DFT results

Q: What does r2SCAN+rVV10 give for 1T-HfTe2 (P-3m1)?
A: The DOS(EF) is 0.12 per eV per atom.

Q: What does r2SCAN give for monoclinic Sn5As4Se (C2/m)?
A: The DOS(EF) is 0.44 per eV per atom.

Task: estimate the r2SCAN result for orthorhombic AuGeTe (Pca21).
Answer: DOS(EF) 0.48 per eV per atom

Task: estimate the r2SCAN result for rhombohedral AlZn2CuY4 (R-3m).
Answer: DOS(EF) 0.71 per eV per atom

Task: estimate the r2SCAN result for orthorhombic Zn2Y2Ca (Cmcm).
Answer: DOS(EF) 0.69 per eV per atom

Q: What does r2SCAN give for monoclinic PdNi3Zr2HfAs4 (Pm)?
A: The DOS(EF) is 0.14 per eV per atom.

Task: estimate the r2SCAN+rVV10 result for rhombohedral MnNiTeS (R3m).
Answer: DOS(EF) 0.41 per eV per atom

Task: estimate the r2SCAN result for tetragonal Zn5Cu2NbTi2 (P4/mbm).
Answer: DOS(EF) 0.45 per eV per atom

Q: What does r2SCAN+rVV10 give for MoTe2 (Pmn21)?
A: The DOS(EF) is 0.22 per eV per atom.

Q: What does r2SCAN give for tetragonal CdRu4Sc5 (P4/mmm)?
A: The DOS(EF) is 0.57 per eV per atom.

Task: estimate the r2SCAN result for tetragonal VGeAs (P4/nmm).
Answer: DOS(EF) 0.27 per eV per atom

Q: What does r2SCAN give for rhombohedral Fe2LaSi (R-3m)?
A: The DOS(EF) is 0.45 per eV per atom.

Q: What does r2SCAN give for La2AuSn2 (C2/m)?
A: The DOS(EF) is 0.40 per eV per atom.

Task: estimate the r2SCAN result for La4FeSn (Immm).
Answer: DOS(EF) 0.85 per eV per atom

Task: estimate the r2SCAN result for tetragonal Pd12TaY3 (P4/mmm).
Answer: DOS(EF) 0.18 per eV per atom

Q: What does r2SCAN give for hexagonal Ir6SrGe3Si (P-6m2)?
A: The DOS(EF) is 0.30 per eV per atom.

Q: What does r2SCAN give for rhombohedral Rh2MgBiO6 (R3)?
A: The DOS(EF) is 0.43 per eV per atom.

Q: What does r2SCAN give for Ag2CrZr2S6 (P2/c)?
A: The DOS(EF) is 0.36 per eV per atom.

Q: What does r2SCAN give for Ti2AuB2 (Cmmm)?
A: The DOS(EF) is 0.34 per eV per atom.

Q: What does r2SCAN give for rhombohedral Zn9Hf2Sc (R-3m)?
A: The DOS(EF) is 0.47 per eV per atom.

Task: estimate the r2SCAN result for YNiRhGe2 (I-4m2).
Answer: DOS(EF) 0.49 per eV per atom

Q: What does r2SCAN+rVV10 give for monoclinic MnTeSe4 (P2/m)?
A: The DOS(EF) is 0.26 per eV per atom.

Q: What does r2SCAN give for orthorhombic PdYGe3 (Cmmm)?
A: The DOS(EF) is 0.24 per eV per atom.

Q: What does r2SCAN give for orthorhombic ordered Ta0.75Nb0.25Mn (Pmmm)?
A: The DOS(EF) is 0.23 per eV per atom.